Computed values

Task: estimate the r²SCAN with HSE06 band edges result for interstitial Cu in ceria (CeO$_{2}$) (chemical potentials referenced to the elemental phases) (remark: a lower state may be missing; not checked against measurements).
Answer: defect formation enthalpy with the Fermi energy at midgap 1.76 eV and lowest-formation-energy charge state at midgap 1 e